Within PBE, the (100) surface of YTaO4 (space group I-4m2) (4.0 Å film) is found to have an ionization potential of 7.00 eV. orthorhombic Mo1 O6 W1 (space group #31) was studied in rev-vdW-DF2, where its lattice constant a equals 3.739 angstrom, its cell length b equals 14.19 angstrom and its lattice parameter c equals 3.842 angstrom. tetragonal O4 Ti1 V1 (space group #113) was studied in SevenNet-l3i5 (machine-learned potential), where its bulk modulus equals 219 GPa. The (112̄0) surface plane of rhombohedral Ge1 Sb2 Se4 (space group #166) (film 7.6 angstroms in thickness) was studied in PBEsol, where its electron affinity equals 4.23 eV. Within HSEsol, a sheet of WMoO4 (space group Cm) (3 layers) is found to have a computed band gap of 1.50 eV. Within PBE0@PBE, the (112̄0) surface plane of trigonal Al3 As2 P1 (space group #156) (film 8.0 angstroms in thickness) is found to have an electron affinity of 3.71 eV. Within PBEsol, the (112̄0) surface plane of trigonal Co2 Fe1 (space group #164) (film 4.9 angstroms in thickness) is found to have a largest atomic spin magnetic moment of 2.892 μB. Within LDA, a 2D slab of monoclinic Pt1 S2 Se2 Sn1 (space group #10) (2 monolayers) is found to have an ionization potential of 6.05 eV. Within r2SCAN, the (101) surface of Na4SSe (space group P4/mmm) (11.5 Å film) is found to have an electron affinity of 1.35 eV. Within PET-OMat-S (machine-learned potential), the (0001) surface plane of hcp hafnium (space group #194) (film 7.6 angstroms in thickness) is found to have a surface energy per unit area of 1.85 J m⁻². triclinic GST (space group #2) was studied in PBEsol, where its lattice constant a equals 5.993 angstrom, its cell length b equals 7.276 angstrom, its lattice parameter c equals 7.340 angstrom, its crystallographic density D_x equals 6.400 g/cm3, its mean nearest-neighbor separation equals 2.874 angstrom and its minimum atomic pair distance r_min equals 2.834 angstrom. When Ge2Sb2Te5 (trigonal, P-3m1) is measured, the density is 6.35 g/cm³ (single crystal, X-ray density). Within PBE+D3, trigonal Ga2 P1 Sb1 (space group #156) is found to have a DOS near E_F (about ±0.4 eV) of 0.076 states/eV per atom. Within PBE, trigonal N3 Nb1 Ta1 V1 (space group #156) is found to have a DOS near E_F (about ±0.4 eV) of 0.140 states/eV per atom. A sheet of NbOBrI (space group C2) (2 layers) was studied in HSE06, where its computed band gap equals 1.82 eV. A neutral P vacancy in B6P (space group R-3m) (28-atom cell, P-rich) was studied in WC (remark: doubtful: it includes the strain energy of another functional's geometry), where its formation enthalpy equals 6.68 eV. Ti at the Bi position in a sheet of Bi1 Sb1 Se1 Te2 (1/4 substitution) was studied in LDA (remark: doubtful), where its vacuum work function equals 4.10 eV. A (110) film of CoFe (about 10 Å thick) was studied in PBEsol, where its vacuum work function equals 4.96 eV. As at the S position (site 2 of 8) in trigonal Nb1 S8 Sn2 Ti1 (space group #156) (12.5% As doping) was studied in optB88-vdW, where its DOS near E_F (about ±0.4 eV) equals 0.345 states/eV per atom. The (001) surface of W2C (space group Pbcn) (7.8 Å film) was studied in PBEsol, where its surface energy per unit area equals 3.76 J m⁻². The (11-20) surface of FeNi (space group R-3m) (5.0 Å film) was studied in PBE, where its mean nearest-neighbor separation equals 2.430 angstrom, its distance between the top and bottom atomic planes of the slab equals 3.688 angstrom and its minimum atomic pair distance r_min equals 2.406 angstrom. Within MACE-MPA-0 (machine-learned potential), rhombohedral Al1 Ga4 P5 (space group #160) is found to have a lowest zone-centre optic mode frequency (negative when imaginary) of 54.58 cm^-1. Within r2SCAN+D3(BJ), the (100) surface of In2GaP2As (space group Imm2) (8.2 Å film) is found to have an ionization potential of 5.33 eV. Within PBEsol, monoclinic S4 Se1 Sn3 Te3 Ti1 (space group #8) is found to have an average distance between Te and its 4 nearest neighbours of 2.997 angstrom and an average distance between Se and its 4 nearest neighbours of 2.893 angstrom. Within PBE, the (010) surface plane of monoclinic B2 Fe1 Ni1 (space group #11) (film 4.5 angstroms in thickness) (remark: doubtful) is found to have a DOS near E_F (about ±0.2 eV) of 0.672 states/eV per atom.